Computed values

compound	symmetry	functional	calculated E_g [eV]	measured
Cr5Si3	I4/mcm	DFT-PBEsol	0.00	band gap = 0 eV (metallic, no gap)
Mn2 S4 Si1	Pnma	DFT-PBEsol	0.23	-
gadolinium molybdate (Gd2Mo3O12)	Pba2	hybrid DFT (HSE06)	5.10	-
Ag1 In1 Te4 Zn2	I-4	an optimally tuned hybrid with spin-orbit coupling	1.29	-